| crystal | space group | system | method | remark | E_surf [J m-2] |
|---|---|---|---|---|---|
| Hf2 N1 Ti1 | Immm | (010) slab, 8.1-Å-thick slab | PET-MAD-S 1.6 (machine-learned potential) | - | 2.1 |
| Co1 Fe1 Pt1 | P-6m2 | (11-20) slab, 10.2-Å-thick slab | SevenNet-l3i5 (machine-learned potential) | - | 2.5 |
| Mg1 Pt2 Y1 | Fm-3m | (110) slab, 7.0-Å-thick slab | r2SCAN+SOC | - | 1.1 |
| Cu1 Mg4 Pd5 | P4/mmm | (110) slab, 8.9-Å-thick slab | r2SCAN | - | 1.3 |
| Ga2 Mn2 Sn1 | P-3m1 | (0001) slab, 9.9-Å-thick slab | optPBE-vdW | doubtful | 1.4 |
| Ag2 Al1 | C2/c | (001) slab, 11.5-Å-thick slab | HSE06 | doubtful: it includes the strain energy of another functional's geometry | 0.8 |
| Al3 Cu1 Nb2 | P63/mmc | (10-10) slab, 13.3-Å-thick slab | mBEEF | doubtful: it includes the strain energy of another functional's geometry | 2.1 |
| Cs1 S2 V1 | C2/c | (100) slab, 10.2-Å-thick slab | PET-OMat-S (machine-learned potential) | - | 0.2 |
| Al2 Au7 Cu1 | I4/mmm | (100) slab, 6.2-Å-thick slab | PET-OMAD-S (machine-learned potential) | - | 1.1 |
| HfCu2 | P6/mmm | (10-11) surface, 6.7 Å film | optB86b-vdW | doubtful: it includes the strain energy of another functional's geometry | 1.9 |
| Ag6 Au5 Ga1 | Immm | (001) slab, 17.9-Å-thick slab | r2SCAN | - | 1.0 |
| Cr1 F6 Tl2 | P-3m1 | (10-11) slab, 10.4-Å-thick slab | r2SCAN | - | 0.1 |